Relaxed structures from a DFT study of Ti on Al's site in Ga3AlP4 (P-43m)

They can include metastable forms and reference structures, such as a clean host or a free molecule. Learned potentials proposed many of the starting structures, and made any amorphous part.

A periodic cell (Al5Ga18P24Ti, charge -2, net moment 3 μB), relaxed in HSE06:
48
Lattice="-5.4595 -5.4595 5.4595 -5.4595 5.4595 5.4595 -5.4595 0 -10.9189" pbc="T T T"
P -6.8 1.342 -6.845
Al -5.439 0.002 -5.474
Ga -8.176 2.7 -5.495
Ga -8.191 -2.722 -5.438
P -9.516 -4.052 -4.056
P -6.804 -1.332 -4.103
P -9.559 1.372 -4.097
Ga -10.894 -2.72 -2.731
Ga -5.457 -2.697 -2.726
Ga -13.636 -0.015 -2.736
Ga -8.19 0.007 -2.735
Ga -2.738 0.03 -2.743
Ga -10.952 2.698 -2.71
P -4.076 -1.365 -1.364
P -6.822 1.381 -1.378
P -9.556 4.092 -1.38
P -6.814 -4.076 -1.35
P -9.562 -1.327 -1.346
P -12.294 1.339 -1.327
Ga -8.187 -2.69 -0.003
Al -10.922 0.001 0.037
Al -5.457 0.003 -0.037
Ga -8.189 2.753 -0.005
P -9.562 -4.076 1.341
P -6.815 -1.326 1.343
P -4.088 1.341 1.33
P -12.303 -1.365 1.363
P -9.552 1.381 1.372
P -6.828 4.091 1.378
Ga -10.919 -2.699 2.719
Ga -5.484 -2.721 2.73
Ga -13.642 0.029 2.739
Ga -8.189 0.006 2.731
Ga -2.744 -0.016 2.734
Ga -5.429 2.702 2.711
P -4.041 4.038 4.038
P -6.863 -4.052 4.054
P -4.114 -1.365 4.113
P -9.577 -1.331 4.1
P -6.825 1.372 4.096
Ga -8.191 -2.72 5.432
Al -10.945 0.001 5.473
Al -5.463 0.006 5.46
Ga -8.208 2.697 5.493
Ti -5.464 5.432 5.463
P -6.808 -1.367 6.805
P -9.584 1.34 6.844
P -6.882 4.031 6.882

A periodic cell (Al5Ga18P24Ti, charge +1), relaxed in DD-RSH-CAM:
48
Lattice="-5.4595 -5.4595 5.4595 -5.4595 5.4595 5.4595 -5.4595 0 -10.9189" pbc="T T T"
P -6.816 1.362 -6.817
Ti -10.924 -5.439 -5.452
Ga -8.165 -2.706 -5.481
Al -5.459 0.003 -5.455
Ga -8.178 2.718 -5.436
P -9.545 -4.073 -4.082
P -6.813 -1.358 -4.097
P -9.556 1.353 -4.098
P -4.103 1.367 -4.101
P -12.283 4.087 -4.093
Ga -10.939 -2.702 -2.709
Ga -8.184 -0.004 -2.729
Ga -2.752 -0.018 -2.748
Ga -10.888 2.718 -2.713
Ga -5.465 2.727 -2.729
P -9.552 -1.356 -1.355
P -4.109 -1.357 -1.359
P -12.275 1.36 -1.36
P -6.821 1.36 -1.363
P -9.557 4.106 -1.352
Ga -8.19 -2.736 -0.002
Al -10.912 0.003 0.001
Al -5.469 0.003 -0.003
Ga -8.189 2.724 -0.002
P -12.272 -1.356 1.356
P -6.827 -1.357 1.353
P -9.557 1.36 1.359
P -4.106 1.361 1.357
P -6.824 4.106 1.352
Ga -5.44 -2.703 2.706
Ga -13.629 -0.019 2.746
Ga -8.195 -0.004 2.725
Ga -2.744 0.024 2.743
Ga -10.915 2.725 2.724
Ga -5.492 2.719 2.71
P -6.832 -4.076 4.081
P -9.568 -1.357 4.094
P -4.099 -1.353 4.099
P -12.276 1.366 4.098
P -6.822 1.353 4.095
P -4.106 4.095 4.097
Ga -8.203 2.716 5.432
Ga -8.214 -2.707 5.476
Al -10.922 0.001 5.454
Al -5.46 0.009 5.458
P -6.823 -1.351 6.817
P -9.565 1.361 6.816
Ga -8.177 0.024 8.173

A periodic cell (Al5Ga18P24Ti, net moment 1 μB), relaxed in DD-RSH-CAM:
48
Lattice="-5.4595 -5.4595 5.4595 -5.4595 5.4595 5.4595 -5.4595 0 -10.9189" pbc="T T T"
P -6.798 1.345 -6.834
Ga -8.163 -2.694 -5.462
Al -5.439 0.004 -5.467
Ga -8.169 2.697 -5.467
P -9.518 -4.024 -4.066
P -6.8 -1.337 -4.097
P -9.554 1.356 -4.096
Ga -10.917 -2.697 -2.711
Ga -5.457 -2.723 -2.732
Ga -8.187 0.001 -2.728
Ga -2.739 0.006 -2.736
Ga -10.92 2.7 -2.709
P -6.821 -4.085 -1.358
P -4.09 -1.366 -1.362
P -6.822 1.369 -1.367
P -9.553 4.095 -1.371
P -9.559 -1.337 -1.343
P -12.289 1.347 -1.342
Ga -8.19 -2.721 -0.002
Al -10.924 0.005 0.021
Al -5.457 0.005 -0.022
Ga -8.189 2.733 -0.002
P -6.822 -1.337 1.34
P -4.092 1.348 1.339
P -9.559 -4.085 1.356
P -12.29 -1.366 1.359
P -9.557 1.37 1.364
P -6.827 4.096 1.369
Ga -10.923 -2.723 2.728
Ga -5.463 -2.697 2.707
Ga -13.642 0.005 2.733
Ga -8.193 0.001 2.725
Ga -2.732 -0.004 2.728
Ga -5.459 2.702 2.707
P -6.86 -4.025 4.063
P -4.099 -1.352 4.098
P -9.58 -1.337 4.095
P -6.825 1.356 4.093
P -4.073 4.032 4.073
Ti -5.465 -5.446 5.465
Ga -8.216 -2.695 5.456
Al -10.941 0.004 5.465
Al -5.461 0.006 5.459
Ga -8.213 2.694 5.462
P -6.821 -1.352 6.818
P -9.582 1.343 6.834
P -6.854 4.025 6.849
Ga -8.189 -0.004 8.189

A periodic cell (Al5Ga18P24Ti, charge -1, net moment 2 μB), relaxed in DD-RSH-CAM:
48
Lattice="-5.4595 -5.4595 5.4595 -5.4595 5.4595 5.4595 -5.4595 0 -10.9189" pbc="T T T"
P -6.798 1.337 -6.844
Al -5.442 0.001 -5.482
Ga -8.172 2.703 -5.497
Ga -8.176 -2.707 -5.437
P -6.795 -1.332 -4.098
P -9.56 1.373 -4.101
P -9.495 -4.03 -4.034
Ga -10.897 -2.706 -2.719
Ga -5.455 -2.718 -2.725
Ga -13.634 -0.029 -2.737
Ga -8.196 0.008 -2.739
Ga -2.744 0.026 -2.75
Ga -10.952 2.703 -2.71
P -4.08 -1.368 -1.367
P -6.823 1.371 -1.373
P -9.552 4.087 -1.377
P -6.808 -4.082 -1.339
P -9.562 -1.325 -1.339
P -12.293 1.338 -1.329
Ga -8.191 -2.709 -0.002
Al -10.931 0.004 0.032
Al -5.452 0.004 -0.034
Ga -8.19 2.736 -0.002
P -9.572 -4.082 1.337
P -6.82 -1.325 1.336
P -4.089 1.338 1.326
P -12.3 -1.368 1.364
P -9.556 1.37 1.37
P -6.827 4.087 1.374
Ga -10.925 -2.717 2.721
Ga -5.483 -2.704 2.715
Ga -13.635 0.026 2.746
Ga -8.185 0.008 2.738
Ga -2.747 -0.028 2.734
Ga -5.427 2.704 2.709
P -6.885 -4.03 4.03
P -4.046 4.035 4.044
P -4.113 -1.362 4.113
P -9.585 -1.333 4.097
P -6.819 1.373 4.099
Ga -8.202 -2.708 5.433
Ti -5.464 -5.448 5.462
Al -10.937 0.002 5.481
Al -5.46 0.007 5.457
Ga -8.21 2.702 5.493
P -6.805 -1.361 6.802
P -9.582 1.338 6.844
P -6.88 4.029 6.879

A periodic cell (Al5Ga18P24Ti, charge -3), relaxed in DD-RSH-CAM:
48
Lattice="-5.4595 -5.4595 5.4595 -5.4595 5.4595 5.4595 -5.4595 0 -10.9189" pbc="T T T"
P -6.801 1.337 -6.846
Al -5.449 0.003 -5.48
Ga -8.17 2.706 -5.496
Ga -8.181 -2.713 -5.438
P -6.8 -1.33 -4.098
P -9.564 1.377 -4.104
P -9.499 -4.045 -4.042
Ga -2.744 0.028 -2.751
Ga -10.893 -2.713 -2.724
Ga -5.46 -2.715 -2.727
Ga -13.63 -0.029 -2.738
Ga -8.197 0.015 -2.741
Ga -10.947 2.708 -2.706
P -4.086 -1.364 -1.366
P -6.821 1.374 -1.372
P -9.554 4.095 -1.371
P -6.805 -4.081 -1.336
P -9.559 -1.327 -1.342
P -12.289 1.336 -1.329
Ga -8.189 -2.707 -0.002
Al -10.925 0 0.03
Al -5.456 0.001 -0.03
Ti -0.009 -0.006 0.006
Ga -8.19 2.736 -0.003
P -9.576 -4.081 1.334
P -6.821 -1.327 1.341
P -4.091 1.338 1.327
P -12.295 -1.367 1.362
P -1.427 -1.427 1.425
P -9.557 1.374 1.37
P -6.826 4.092 1.368
Ga -10.92 -2.716 2.722
Ga -5.482 -2.713 2.72
Ga -13.633 0.028 2.745
Ga -8.182 0.014 2.738
Ga -2.751 -0.028 2.736
Ga -5.43 2.71 2.706
P -6.878 -4.044 4.035
P -4.119 -1.362 4.119
P -9.581 -1.33 4.096
P -6.816 1.377 4.102
Ga -8.197 -2.712 5.431
Al -10.932 0.002 5.479
Al -5.462 0.003 5.459
Ga -8.214 2.704 5.488
P -6.802 -1.363 6.8
P -9.578 1.335 6.845
P -9.502 -1.416 9.5

A periodic cell (Al5Ga18P24Ti, charge -2, net moment 3 μB), relaxed in DD-RSH-CAM:
48
Lattice="-5.4595 -5.4595 5.4595 -5.4595 5.4595 5.4595 -5.4595 0 -10.9189" pbc="T T T"
P -6.795 1.338 -6.842
Al -5.438 -0.001 -5.475
Ga -8.174 2.695 -5.495
Ga -8.187 -2.718 -5.44
P -6.801 -1.33 -4.105
P -9.56 1.37 -4.098
P -9.503 -4.042 -4.043
Ga -10.895 -2.715 -2.727
Ga -5.456 -2.696 -2.727
Ga -13.634 -0.014 -2.739
Ga -8.19 0.005 -2.735
Ga -2.745 0.028 -2.75
Ga -10.954 2.694 -2.708
P -4.077 -1.364 -1.362
P -6.82 1.379 -1.376
P -9.559 4.092 -1.379
P -6.808 -4.076 -1.345
P -9.564 -1.323 -1.342
P -12.29 1.333 -1.321
Ga -8.187 -2.689 -0.003
Al -10.921 0 0.041
Al -5.458 0.001 -0.041
Ga -8.189 2.754 -0.005
P -9.568 -4.076 1.336
P -6.813 -1.323 1.34
P -4.09 1.336 1.324
P -12.302 -1.365 1.361
P -9.553 1.38 1.37
P -6.826 4.091 1.377
Ga -10.919 -2.698 2.72
Ga -5.483 -2.716 2.726
Ga -13.635 0.026 2.746
Ga -8.19 0.004 2.731
Ga -2.746 -0.016 2.737
Ga -5.428 2.697 2.709
P -6.877 -4.042 4.041
P -4.035 4.031 4.033
P -4.118 -1.361 4.116
P -9.581 -1.329 4.103
P -6.823 1.37 4.097
Ga -8.196 -2.717 5.434
Al -10.947 -0.002 5.474
Al -5.463 0.011 5.46
Ga -8.21 2.693 5.493
Ti -5.463 5.444 5.462
P -6.805 -1.363 6.802
P -9.589 1.335 6.841
P -6.887 4.025 6.886
